- LiIn2S4 (Fd-3m), start: r²SCAN: G₀W₀@r2SCAN G0W0 quasiparticle weight at the Fermi level (r2SCAN starting point) 0.57, G0W0 band narrowing at the Fermi level (r2SCAN starting point) 0.00 %, occupied quasiparticle bandwidth from one-shot GW on r2SCAN 5.49 eV
- GePS (Pnna): DFT (r2SCAN) ρ_calc 3.18 g/cm^3, decomposition energy (negative if stable) -20 meV atom⁻¹, cohesive energy (E_coh) 3.64 eV/atom
- Ca3Zr2Ta2O12 (P-1): DFT (r2SCAN) formation energy from the elements -3.43 eV/atom
- Ga3OCl5 (P-1), element: O: BSE on r2SCAN energy of the first O K-edge peak below the conduction band minimum (BSE) 1.0 eV, O K-edge XLD 5.17 Mb
- KSnSb (R-3m): r2SCAN+rVV10 modulus of rigidity (G) 16 GPa, Young's modulus 40 GPa
- (SF3)(BF4) (P23), no spin: r2SCAN+rVV10 calculated Eg 6.17 eV
- OsTc3N2 (P63/mmc): DFT (r2SCAN) modulus of rigidity (G) 202 GPa, Young's modulus 514 GPa
- InO (I4/mmm), gap: HSE06, wavelength: 248, period: 100, width: 30, height: 150: r2SCAN with the gap of HSE06, with independent particles Re(ñ) of the film at 248 nm 2.45, optical constant k of the film at 248 nm 1.34
- NbBO4 (I41/amd), temperature: 300: Boltzmann equation in r2SCAN average lattice thermal conductivity at 300 K from the Boltzmann transport equation with r2SCAN 38.41 W m-1 K-1, κ_lat along the lowest-conductivity axis (T = 300 K, BTE, r²SCAN) 34.55 W m-1 K-1, κph anisotropy ratio (max/min, 300 K, r2SCAN-BTE) 1.34, average phonon broadening relative to mode frequency at 300 K from the BTE with the r2SCAN functional 0.65 %, off-diagonal fraction κOD/κL at 300 K (BTE, r2SCAN) 1.22 %
- Tb2Ni6GaAl9 (P6/mmm): phonons alone in r2SCAN, at 300 K r2SCAN electron mean free path at 300 K 12.3 nm
- ordered Ga0.5Al0.5Sb0.75As0.25 (P-4m2): r2SCANh calculated Eg 1.13 eV
- (0 0 1) NaTlS surface (Pnma): DFT (r2SCAN) surface energy γ 0.21 J/m2
- W2O3(PO4)2 (R-3m): r2SCAN+U modulus of rigidity (G) 68 GPa, Young's modulus 163 GPa
- Ba8Pb2Sn3Sb3O24 (Pm-3m), wavelength: 555, thickness: 200: DFT (r2SCAN) a* 1, color coordinate b* 6, chroma in the L*a*b* color space 6, solar absorptivity of a planar surface 84 %, light transmittance τv of a layer of thickness 200 nm under daylight illumination 5 %, bandwidth of hyperbolic dispersion 0.00 eV
- Sc3O (P6322): Meep, on r2SCAN wire-grid polarisation extinction ratio for 365 nm light 16.6 dB, wire grid polarizer transmission (365 nm) 63 %
- MgCrRhO4 (Imma): r2SCAN+U ρ_calc 5.37 g/cm^3, decomposition energy (negative if stable) -5 meV atom⁻¹
- Al2Si (P63/mmc): DFT (r2SCAN) ρ_calc 2.91 g/cm^3, decomposition energy (negative if stable) 238 meV atom⁻¹, cohesive energy (E_coh) 3.71 eV/atom, N(EF) 0.36 per eV per atom
- ordered W0.25Mo0.75 (Fm-3m): DFT (r2SCAN) cell volume per atom 15.7 Å³ per atom
- Cu3Si2 (R-3m): phonons alone in r2SCAN, at 300 K electron MFP at 300 K (r²SCAN, incl. SOC correction if any) 10.6 nm, phonon-limited electrical resistivity at 300 K 10.26 uOhm cm
- NaCaTmS3 (C2/m), temperature: 300: Boltzmann equation in r2SCAN+rVV10 direction-averaged lattice thermal conductivity κL at 300 K from dispersion-corrected r2SCAN 4.1 W m-1 K-1, κ_lat along the lowest-conductivity axis (T = 300 K, BTE, r²SCAN) 3.32 W m-1 K-1, κph anisotropy ratio (max/min, 300 K, r2SCAN-BTE) 1.38, average phonon broadening relative to mode frequency at 300 K from the BTE with the r2SCAN functional 1.32 %, off-diagonal fraction κOD/κL at 300 K (BTE, r2SCAN) 4.97 %
- Bi2MnO4 (P21/c): Slack's formula on r2SCAN+U's elastic constants lattice thermal conductivity at 300 K from the Slack model 0.6 W m-1 K-1
- SrScO(BO3) (Pnma): hybrid DFT (HSE06) calculated Eg 5.93 eV
- CsAuSi (P63/mmc): DFT (r2SCAN) formation energy from the elements -0.25 eV/atom
- NiPtP4 (P21/c): hybrid DFT (HSE06) calculated minimum direct band gap 0.89 eV